DFT results

When the reaction As-As + HCl → As-Cl + H-As of one molecule with one As-As bond in amorphous As2Se3 (at one 2.48 Å bond picked as typical, with the attacked As bonded to 2 Se and 1 As, and the leaving As to 2 Se and 1 As at angles of 97° and 102° to the bond) is calculated with PBE0-D3(BJ) on r2SCAN+rVV10 geometries (remark: a learned potential made the glass), the calculated HOMO–LUMO gap at Γ of the initial molecule-free cell is 2.72 eV and the calculated Γ-point band gap of the supercell in the pre-reaction complex is 2.71 eV. When the gas-phase reaction WO(OH)3F + H2O → WO(OH)4 + HF is calculated with ωB97M-V//ωB97X-D3(BJ), the quantum tunnelling correction factor at 100 °C from the Eckart model for the highest transition state is 1, the quantum tunnelling correction factor at 200 °C from the Eckart model for the highest transition state is 1, the quantum tunnelling correction factor at 300 °C from the Eckart model for the highest transition state is 1 and the quantum tunnelling correction factor at 400 °C from the Eckart model for the highest transition state is 1. When decomposition of adsorbed CH3CH(C)NCHCNC(CH)CH2 to adsorbed CH3CH(C)NCHCNCCH2 and adsorbed CH on the Ni(111) surface is calculated with rev-vdW-DF2 (remark: this method missed its lab check), the Ea from the adsorbed reactant is 0.43 eV. When a Ga atom (bonded to 4 O; 2.61 Å from the defect) at an O vacancy (charge +2; the missing O was bonded to 2 In and 1 Ga; nearest metals In at 2.3 Å, Ga at 2.6 Å, In at 2.8 Å, Zn at 3.0 Å and In at 3.8 Å) in amorphous In-Ga-Zn-O (In:Ga:Zn = 4:1:1) is calculated with r2SCAN meta-GGA (remark: not checked against measurements; a learned potential made the glass; without the cell's charged background, about 0.2 eV higher per unit of positive charge; with the core hole its sign may differ), the Ga 1s XPS binding energy shift (initial-state approximation) referenced to the mean of all Ga sites in the defect-free film is 0.27 eV and the initial-state Ga 1s core-level binding energy shift relative to the same atom in the defect-free structure is 0.54 eV. We ran r2SCAN with half a core hole on an O atom (neighbours Ga at 1.97 Å (which has 5 O), Ga at 2.05 Å (6 O), In at 2.33 Å (6 O), In at 2.33 Å (6 O)) in amorphous In-Ga-O with In:Ga = 3:1 (defect-free, quenched sample 6, 1 eV broadening, energy scale calibrated to ZnO's measured peak) (remark: such values missed their lab check; a learned potential made the glass) and found that its O K-edge absorption threshold (taken at a cross-section of 0.25 Mb) is 531.56 eV, its spectral centroid Ec of the oxygen K-edge absorption in the range 528 to 548 eV is 538.82 eV, its O K-edge XANES peak energy (peak 1 of 2) is 535.2 eV and its energy position of oxygen K-edge XANES peak 2 of 2 is 539.8 eV. When a surface Ta atom (bonded to 3 N, and to Si and Cl of the adsorbate; level with the adsorbate-free surface's top heavy atom) beside reacted SiMe3Cl (split into C2H6Si (on Ta), CH3 (on Ta) and Cl (on Ta)) on bare θ-TaN(0001), ending in Ta (coverage 1.12 per nm²) is calculated with RPBE ΔSCF on r2SCAN+rVV10 geometries (remark: its lab check passed, but had no case like this; the surface is metastable, as it has a lower form; other products may be lower), the ΔBE(Ta 4f7/2) vs. the substrate peak is -0.73 eV. We ran rev-vdW-DF2//r2SCAN+rVV10 on the etch step CF3I(g) → CF3 (on 1 Si) + I (on 1 Si) (CF3I breaking its C-I bond) on (100)-oriented silicon with a bare surface of tilted dimers in p(2×2) periodicity (1.18 nm² cell) (remark: not checked against measurements) and found that its ΔE‡ relative to the adsorbed reactants is 0.40 eV, its transition-state energy relative to the separated reactants is -0.33 eV and its back-reaction barrier is 2.65 eV. When the band of the skeletal bend at C bonded to two C and O (mixed with the rock of CH3 bonded to C; the 2nd highest in wavenumber of 4 such; 2 modes per cell) at the reacting site after the step Cu(acac)2 → Cu(acac)* + acac* on bare Ru(0001) (1.0 nm² cell) is calculated with r2SCAN+rVV10 (remark: not checked against measurements; the product may have lower forms), the IR band intensity per simulation cell (electric field along the surface normal) is 3.3 km/mol. We ran HSE06 hybrid DFT on Hf on Al's site next to a vacancy of N in wurtzite AlN (P63mc) (charge -1, spin 1/2, about C1 symmetry, nucleus: Al with 4 N at 1.87 to 1.90 Å, 3.32 Å from the atom with the most spin) (remark: the isotropic part lacks core polarization) and found that its smallest-magnitude principal value of the ²⁷Al hyperfine tensor is 8.26 MHz, its intermediate-magnitude principal value of the ²⁷Al hyperfine tensor is 8.34 MHz and its largest-magnitude principal component of A(²⁷Al) is 10.3 MHz. When a nearest-neighbor Zn_{Al}–C_{Al} pair in alpha-Al2O3 (charge +1, C1 symmetry, atom: the defect's C, with 3 O as neighbours) is calculated with r2SCAN meta-GGA, the largest principal self-force constant with all other atoms frozen is 70.6 eV/Å², the on-site IFC (intermediate axis, other atoms fixed) is 64.4 eV/Å² and the on-site force constant along the softest direction (all other atoms fixed) is 23.1 eV/Å². We ran r2SCAN meta-GGA on an In atom (bonded to 5 O; 2.93 Å from the defect) at interstitial H (charge +1; as a hydroxyl; nearest metals In at 2.6 Å, In at 2.6 Å, In at 2.7 Å, In at 2.7 Å and In at 2.8 Å) in amorphous In-Ga-Zn-O (In:Ga:Zn = 5:1:3) (remark: not checked against measurements; a learned potential made the glass; without the cell's charged background, about 0.2 eV higher per unit of positive charge; with the core hole its sign may differ) and found that its In 1s XPS binding energy shift (initial-state approximation) referenced to the mean of all In sites in the defect-free film is -0.14 eV and its initial-state In 1s core-level binding energy shift relative to the same atom in the defect-free structure is 0.02 eV. When a nearest-neighbor N_{O}–In_{Hf} pair in monoclinic HfO2 (#14) (charge -1, spin 1/2, on the O site with 3 Hf at a mean 2.08 Å, about C1 symmetry) is calculated with r2SCAN on HSE06 geometries (remark: this charge is never the stable one), the combined contribution of all hafnium atoms to the net spin magnetisation is -0.01 electrons, the combined contribution of all indium atoms to the net spin magnetisation is 0.00 electrons, the combined contribution of all nitrogen atoms to the net spin magnetisation is 0.86 electrons and the combined contribution of all oxygen atoms to the net spin magnetisation is 0.14 electrons. When a Ga vacancy near the interface of Al2O3 on In0.5Ga0.5As(110) (9.1 Å into the In0.5Ga0.5As from interface 2, the lower (110) face of In0.5Ga0.5As against Al2O3, at a site bonded to 4 As, Fermi level at the VBM of In0.5Ga0.5As, against α-Ga) is calculated with r2SCAN meta-GGA (remark: one site in one model; not checked against measurements), the E_form(q = -1) is 3.65 eV, the E_form(q = -2) is 3.69 eV and the E_form(q = -3) is 4.05 eV. We ran PBEsol ΔSCF on r2SCAN+rVV10 geometries on a C atom (bonded to 2 O and C, and to O of the surface) of intact adsorbed acetic acid on pristine β-Ga2O3(010) (coverage 0.73 per nm²) (remark: its lab check passed, but had no case like this; the surface is metastable, as it has a lower form; at best metastable, as a reacted form is lower; a bond of the surface opens) and found that its BE(C 1s) relative to E_vac of the surface prior to adsorption (single-line experimental calibration) is 294.66 eV. We ran r2SCAN meta-GGA on a Zn atom (bonded to 4 O at 1.91 to 2.09 Å) in amorphous In-Zn-O with In:Zn = 5:1 (defect-free, quenched sample 3) (remark: such values missed their lab check; a learned potential made the glass) and found that its C_Q (e²qQ/h) of ⁶⁷Zn is -25.4 MHz and its asymmetry parameter η of the electric field gradient tensor is 0.61. When an antiparallel bilayer of MoGe2N4 in AbBcBbA BaAcAaB stacking (sites lettered from the bottom, anions in capitals) is calculated with r2SCAN+rVV10, the vertical separation between the closest atomic planes of neighboring layers is 2.757 Å, the interlayer shear frequency ωS in the rigid-layer model is 23.2 1/cm and the layer-breathing phonon frequency with the layers treated as rigid is 32.5 1/cm. When a freestanding 2.91 nm thick membrane with (10-10) surface orientation, made of trigonal Cu2Al3 (#164) (25 atomic layers, both faces Al-terminated) is calculated with RPBE on rescaled r2SCAN geometries (remark: not checked against measurements), the energy per atom relative to the bulk crystal at 0 K (excess atoms referenced to Al metal) is 0.072 eV atom⁻¹ and the nominal-area surface energy γ (0 K, excess atoms at the chemical potential of bulk Al metal) is 1.11 J/m2. When a freestanding 1.62 nm thick membrane with (10-10) surface orientation, made of hexagonal NbSi2 (#180) (23 atomic layers, both faces Si-terminated and cut 0.66 Å above the next Si layer) is calculated with PBEsol on rescaled r2SCAN geometries, the electronic density of states at the Fermi energy, N(EF) is 0.537 states/(eV atom). We ran harmonic transition-state theory on rev-vdW-DF2 on the elementary step H2* → 2 H* on the Si-terminated (112) surface of tetragonal WSi2 bearing 8.0 preadsorbed Cl per nm² (1.24 nm² cell) (remark: this method missed its lab check on clean surfaces' barriers; the layer has a lower arrangement that the search missed; the surface itself rearranges; may include a further rebuilding of the surface; the saddle is mainly another motion than the bond's breaking) and found that its log10 of the probability of reaction per impinging gas molecule at 300 °C, provided the layer does not block it is -6.9. We ran r2SCAN-D4//ωB97X-D3(BJ) on the post-reaction complex for the gas-phase ligand metathesis PtF6 + SiH2Cl2 → PtHF5 + SiHCl2F (triplet) (remark: not checked against measurements; strong spin-orbit coupling is left out) and found that its relative enthalpy at 298 K (vs. separated reactants) is -171.7 kJ/mol. When the Mo(NH2)I4(ad) → Mo(HI)(NH)I3(ad) step on the Mo/N termination of β-Mo2N(001) is calculated with harmonic transition-state theory on RPBE//rev-vdW-DF2 (remark: close to its periodic image, so may depend on the cell's size; only an estimate, as no saddle converged), the log10 kf(200 °C) in s⁻¹ is -1.0, the log10 kf(300 °C) in s⁻¹ is 1.8 and the log10 kf(400 °C) in s⁻¹ is 3.8. We ran LAK ΔSCF on r2SCAN geometries on a Zn atom (neighbours O at 1.92, 1.95 and 2.08 Å; H at 1.62 Å; nearest metal In at 2.83 Å; 1.62 Å from the defect) at an O vacancy holding one H (charge -1; as H on metal; the missing O was bonded to 3 In and 1 Zn; nearest metals In at 1.8 Å, In at 2.2 Å, Zn at 2.2 Å, In at 2.3 Å and Zn at 3.7 Å) in amorphous In-Ga-Zn-O (In:Ga:Zn = 2:1:2) (remark: not checked against measurements; a learned potential made the glass; it may ionize in a larger cell; metals trap two of the electrons, and in HSE06 such forms are almost never as stable as charge +1; without the cell's charged background, about 0.2 eV higher per unit of positive charge) and found that its Zn 2p binding energy relative to the average for zinc in the defect-free film is 0.15 eV. When β-Ga2O3 (C2/m) containing Tl_Ga defects at 6.3×10²⁰ cm⁻³ (1.67% of all Ga sites) (periodic array of neutral dopants, site beside 6 O, at the undoped r2SCAN lattice, site symmetry m, no spin-orbit coupling) is calculated with TASK on r2SCAN geometries (remark: the same calculation in HSE06 missed its lab check; another form is close in energy, and other methods may prefer it), the calculated doping-induced band gap change between the host-like band edges is -0.143 eV. When Ta3B4 (Immm) is calculated with r2SCAN meta-GGA (remark: not checked against measurements), the G/A (ballistic) across (001) is 0.613 ×10¹⁵ S/m², the G/A (ballistic) across (100) is 0.804 ×10¹⁵ S/m², the G/A (ballistic) across (010) is 0.713 ×10¹⁵ S/m², the G/A (ballistic) across (110) is 0.723 ×10¹⁵ S/m², the G/A (ballistic) across (101) is 0.797 ×10¹⁵ S/m² and the G/A (ballistic) across (011) is 0.709 ×10¹⁵ S/m². We ran r2SCAN+rVV10 on a substrate-free Hf0.5Zr0.5O2 film 5 cation layers thick, cut parallel to the (111) plane of the monoclinic P21/c crystal (Hf and Zr in alternate planes, with 3 HCl taken up on each face per 49 Å² cell) (remark: the same calculation in HSE06 missed its lab check; sensitive to the arrangement of H; the k-mesh can miss a band edge) and found that its ionization energy from the bulk VBM averaged over both surfaces is 9.05 eV. We ran r2SCAN+rVV10 on the reaction OH(surface) + HCl(g) → Cl(surface) + H2O(g) on Ge(100)-(2×1), with one OH and one H on each dimer, and every OH on the same side of the row, after replacing 1.6 OH per nm² by Cl (1.28 nm² cell) (remark: this method missed its lab check on metals) and found that its integral reaction energy at this coverage, averaged from zero coverage is -0.61 eV and its mean reaction energy between 0.8 nm⁻² and this coverage is -0.61 eV. We ran rev-vdW-DF2 on Rh(C2H4)Cp adsorbed on Rh(100) (remark: this method missed its lab check; a bond is so stretched that an adsorbate may be little more than its pieces; a pose with a barely broken bond is lower; some starts fell apart, so it may be short-lived) and found that its E_form (ref. Rh(s), CH4(g), H2(g)) is 5.10 eV. We ran r2SCAN meta-GGA on an O atom (bonded to 1 In and 3 Zn; 2.88 Å from the defect) at an O vacancy holding one H (charge +1; as H on metal; the missing O was bonded to 1 In and 3 Zn; nearest metals Zn at 1.9 Å, Zn at 1.9 Å, In at 2.4 Å, Zn at 2.8 Å and In at 3.0 Å) in amorphous In-Zn oxide (In:Zn = 1:2) (remark: such values missed their lab check; a learned potential made the glass; includes a lasting rearrangement of the glass) and found that its electric quadrupole coupling constant C_Q of the O-17 nucleus is -0.75 MHz and its asymmetry parameter η of the electric field gradient tensor is 0.81. We ran LC-ωPBE-D3(BJ)/SMD//B3LYP-D4 on the wet-etch reaction in which aqueous OH⁻ breaks the Si-Si bond of silicon modeled as a Si(SiH3)F2-SiH3 cluster (2 further explicit waters, etchant at 1 mol/L, associative path) (remark: this method missed its lab check; no saddle was found, so a constrained structure stands in for it; in ωB97M-V/SMD it lies below a neighboring minimum, so is no barrier from that side) and found that its Gibbs free energy change at 25 °C from the separated reactants to transition state 1 (Si-O bond-forming step) is 36.6 kJ/mol. We ran LDA + Kubo-Greenwood on PBEsol geometries on randomly placed Cl atoms on Al sites in copper dialuminide (I4/mcm) (9% of Al sites, equivalent to 6.2 per 100 total lattice sites, no thermal vibrations, isotropic average) (remark: the lattice partly rebuilt itself on relaxing) and found that its residual resistivity ρ0 is 60.7 uOhm cm and its residual electrical resistivity normalized by defect concentration is 9.8 μΩ cm per % of sites. We ran HSE06 hybrid DFT on O interstitial near the amorphous HfO2/amorphous InGa3Zn2O8 interface (3.1 Å into the amorphous HfO2 from interface 1, bonded to 1 Hf + 2 O at charge +2, bonded to 4 Hf at charge -2) (remark: one site in one model; the defect moves or rebonds away from this site; its depth differs with its charge; this method missed its lab check) and found that its effective electron correlation energy, U_eff, of the defect in charge state +1 is 0.27 eV. When an O atom (bonded to 3 In and 1 Zn; 3.36 Å from the defect) at an O vacancy (charge +2; the missing O was bonded to 2 In and 1 Ga; nearest metals Ga at 2.1 Å, In at 2.2 Å, In at 2.3 Å, In at 3.1 Å and Zn at 3.4 Å) in amorphous In-Ga-Zn oxide (In:Ga:Zn = 3:1:1) is calculated with r2SCAN meta-GGA (remark: not checked against measurements; a learned potential made the glass; without the cell's charged background, about 0.2 eV higher per unit of positive charge; with the core hole its sign may differ), the O 1s XPS binding energy shift (initial-state approximation) referenced to the mean of all O sites in the defect-free film is -0.07 eV and the initial-state O 1s core-level binding energy shift relative to the same atom in the defect-free structure is -0.02 eV.